With WC, we obtain for a neutral europium vacancy defect in EuB6 [Pm-3m, #221] (periodic cell with 28 atoms) a density of states within about 0.4 eV of the Fermi level of 0.505 states/eV per atom, a spin polarisation near the Fermi level of 78.02 %, a net spin moment of the cell of 20.33 μB and a largest spin moment on one atom of 6.806 μB. With TPSS, we obtain for the (100) surface of Na5HCl4 [I4/mmm, #139] (7.8 Å thick film) (remark: doubtful: it includes the strain energy of another functional's geometry) a surface energy of 0.28 J/m2. With r2SCAN, we obtain for Nb4Co3 [P6/mmm, #191] a density of states within about 0.4 eV of the Fermi level of 1.010 states/eV per atom. With PET-OMAD-S (machine-learned potential), we obtain for RbNaZnS2 [C2/c] a volume of 25.0 Å³/atom. Calculations on SrAuGa2Sn [Imm2, #44] with mBEEF yield a density of states within about 0.2 eV of the Fermi level of 0.308 states/eV per atom. Calculations on Fe3Co2Si3 [Cmmm, #65] with PBEsol yield a density of states within about 0.4 eV of the Fermi level of 0.665 states/eV per atom, a spin polarisation near the Fermi level of 4.93 %, a largest spin moment on one atom of 2.639 μB, a magnetocrystalline anisotropy (positive for an easy axis) of 0.046 meV/atom, a magnetocrystalline anisotropy per volume (positive for an easy axis) of 0.701 MJ/m³ and an orbital moment of the most magnetic element of 0.022 μB. Calculations on YRh2GaSi [P4/nmm] with HSE06 yield a density of states within about 0.4 eV of the Fermi level of 0.452 states/eV per atom. With HSE06, we obtain for magnesium replacing chromium in L12 CrPt3 (on 1 of 8 sublattice sites) a largest spin moment on one atom of 3.451 μB. Calculations on Na3BaSr2AsSb2 [Amm2, #38] with HSE06 yield a volume of 31.6 Å³/atom. With r2SCAN+rVV10, we obtain for Ti3Ru3Ni2Al2 [Amm2, #38] a formation energy of -0.71 eV/atom. With SevenNet-l3i5 (machine-learned potential), we obtain for Ag5Cu3 [C2/m, #12] a lowest optical phonon at the zone centre (negative if imaginary) of 40.31 cm⁻¹. Calculations on a sheet of ordered PtS0.5Se1.5 [Pm, #6] (1L) with HSE06+BSE yield a binding energy of the lowest direct exciton of 0.516 eV and an energy of the lowest bright exciton of 1.744 eV.